{"formula": "SnPtHf6", "sg": "#200", "xc": "HSEsol", "density of states within about 0.4 eV of the Fermi level [states/eV per atom]": 0.662}
{"formula": "Ag5Pt7", "sg": "#12", "case": "v_{Pt} (q = 0) (next to 6 Ag and 6 Pt), 36-site supercell", "xc": "r2SCAN+rVV10", "density of states within about 0.4 eV of the Fermi level [states/eV per atom]": 0.641}
{"formula": "Ba3Ge2Si2", "sg": "Immm", "case": "neutral Ge interstitial, 35-atom cell", "xc": "GGA-PBEsol", "density of states within about 0.4 eV of the Fermi level [states/eV per atom]": 0.458}
{"formula": "SnMoW", "sg": "#139", "xc": "r2SCAN+SOC", "density of states within about 0.4 eV of the Fermi level [states/eV per atom]": 0.349}
{"formula": "Ti3S5Te", "sg": "P3m1", "case": "neutral Ti vacancy (site 3 of 3), 36-atom cell", "xc": "HSE06+D3(BJ)", "density of states within about 0.4 eV of the Fermi level [states/eV per atom]": 0.169}
{"formula": "Bi3Se3O", "sg": "P63/m", "xc": "HSE", "remark": "doubtful", "density of states within about 0.4 eV of the Fermi level [states/eV per atom]": 0.270}
{"formula": "BaFeCoP2", "sg": "I-4m2", "case": "neutral Fe vacancy, 25-atom cell", "xc": "vdW-DF2", "density of states within about 0.4 eV of the Fermi level [states/eV per atom]": 0.696}
{"formula": "Al3Cu2RhZr3", "sg": "#189", "xc": "LDA", "density of states within about 0.4 eV of the Fermi level [states/eV per atom]": 0.789}
{"formula": "ordered Ta0.75Nb0.25Co2", "sg": "#115", "xc": "GGA-PBEsol", "density of states within about 0.4 eV of the Fermi level [states/eV per atom]": 1.430, "spin polarisation near the Fermi level [%]": -7.00, "largest spin moment on one atom [μB]": 0.232}
{"formula": "BiCd2NaKSb", "sg": "#8", "xc": "TM", "density of states within about 0.4 eV of the Fermi level [states/eV per atom]": 0.093}
{"formula": "Hf3Rh2CuGaAl2", "sg": "Cm", "xc": "r²SCAN", "density of states within about 0.4 eV of the Fermi level [states/eV per atom]": 0.331}
{"formula": "CoTa2", "sg": "#140", "case": "Mg_{Co}, substitution level 1/8", "xc": "r²SCAN", "density of states within about 0.4 eV of the Fermi level [states/eV per atom]": 0.908}
{"formula": "Ti2WC2Si", "sg": "#194", "case": "Sb_{Si}, substitution level 1/8", "xc": "HSEsol", "density of states within about 0.4 eV of the Fermi level [states/eV per atom]": 0.344}
{"formula": "IrMnCrSi", "sg": "#216", "case": "As_{Si}, substitution level 1/8", "xc": "r²SCAN", "density of states within about 0.4 eV of the Fermi level [states/eV per atom]": 0.437, "spin polarisation near the Fermi level [%]": 42.46, "net spin moment of the cell [μB]": 64.86, "largest spin moment on one atom [μB]": 3.991}
{"formula": "SnRh3", "sg": "#221", "case": "Zn_{Sn}, substitution level 1/8", "xc": "r2SCAN+SOC", "density of states within about 0.4 eV of the Fermi level [states/eV per atom]": 0.992}
{"formula": "Zn2RuZr3", "sg": "#123", "xc": "HSE", "density of states within about 0.4 eV of the Fermi level [states/eV per atom]": 0.308, "shear modulus (Hill average) [GPa]": 64.83, "Young's modulus (Hill average) [GPa]": 167.7, "elastic constant C11 [GPa]": 228.1, "elastic constant C12 [GPa]": 91.69, "elastic constant C13 [GPa]": 104.1}
{"formula": "Ni2Co2Hf3Si5", "sg": "#25", "case": "v_{Hf} (q = 0) (site 2 of 2), 24-site supercell", "xc": "HSEsol", "density of states within about 0.4 eV of the Fermi level [states/eV per atom]": 0.321, "spin polarisation near the Fermi level [%]": 1.63, "net spin moment of the cell [μB]": 2.955, "largest spin moment on one atom [μB]": 1.845}
{"formula": "TiV5Sn2", "sg": "P-4m2", "xc": "r2SCAN+SOC", "density of states within about 0.4 eV of the Fermi level [states/eV per atom]": 1.295}
{"formula": "YScAsSe", "sg": "R3m", "xc": "HISS", "density of states within about 0.4 eV of the Fermi level [states/eV per atom]": 0.406}
{"formula": "Hf6O", "sg": "#148", "case": "v_{Hf} (q = 0), 28-site supercell", "xc": "GGA-PBEsol", "density of states within about 0.4 eV of the Fermi level [states/eV per atom]": 0.697}
{"formula": "Au2Ti", "sg": "#139", "case": "Sr_{Ti}, substitution level 1/9", "xc": "r²SCAN", "density of states within about 0.4 eV of the Fermi level [states/eV per atom]": 0.506, "spin polarisation near the Fermi level [%]": 36.04, "net spin moment of the cell [μB]": 3.766, "largest spin moment on one atom [μB]": 0.517}
{"formula": "Pd2V3", "sg": "#139", "case": "Ta_{V} (13-fold site), substitution level 1/15", "xc": "r2SCAN+SOC", "density of states within about 0.4 eV of the Fermi level [states/eV per atom]": 0.852}
{"formula": "Ru2NiAg", "sg": "Cmmm", "case": "Ir substituting for Ru, 1 in 18", "xc": "r²SCAN", "density of states within about 0.4 eV of the Fermi level [states/eV per atom]": 1.345}
{"formula": "Co2Si", "sg": "Pnma", "case": "Li substituting for Co (site 1 of 2), 1 in 16", "xc": "GGA-PBEsol", "density of states within about 0.4 eV of the Fermi level [states/eV per atom]": 0.926, "spin polarisation near the Fermi level [%]": -6.23, "net spin moment of the cell [μB]": 2.609, "largest spin moment on one atom [μB]": 0.487}
{"formula": "Al7Nb6", "sg": "#166", "case": "Co_{Al} (6-fold site), substitution level 1/28", "xc": "HSE", "density of states within about 0.4 eV of the Fermi level [states/eV per atom]": 0.435}
{"formula": "MnB4 (manganese tetraboride)", "sg": "#58", "xc": "r2SCAN+SOC", "density of states within about 0.4 eV of the Fermi level [states/eV per atom]": 0.134, "largest spin moment on one atom [μB]": 0.730, "largest orbital moment on one atom, in size [μB]": 0.000}
{"formula": "Ta4W3", "sg": "R-3m", "case": "Hf substituting for Ta (next to 4 Ta and 4 W), 1 in 16", "xc": "AM05", "density of states within about 0.4 eV of the Fermi level [states/eV per atom]": 0.866}
{"formula": "Ca3Sr2Ba", "sg": "#123", "case": "Y_{Sr}, substitution level 1/8", "xc": "GGA-PBEsol", "density of states within about 0.4 eV of the Fermi level [states/eV per atom]": 1.448}
{"formula": "Ta2PdTe6", "sg": "#12", "case": "Pd_{Te} (q = 0) (site 3 of 3), 27-site supercell", "xc": "rVV10", "density of states within about 0.4 eV of the Fermi level [states/eV per atom]": 0.371}
{"formula": "Zr2MgN3", "sg": "#62", "case": "Sn_{Mg}, substitution level 1/8", "xc": "HSE", "density of states within about 0.4 eV of the Fermi level [states/eV per atom]": 0.143}
{"formula": "LiMgPdSn-type SnCoFeTi", "xc": "LDA", "density of states within about 0.4 eV of the Fermi level [states/eV per atom]": 0.710, "spin polarisation near the Fermi level [%]": 35.55, "largest spin moment on one atom [μB]": 0.650}
{"formula": "SnPd5", "sg": "#65", "case": "v_{Pd} (q = 0) (site 3 of 3), 36-site supercell", "xc": "r2SCAN+D3(BJ)-ATM", "density of states within about 0.4 eV of the Fermi level [states/eV per atom]": 0.654}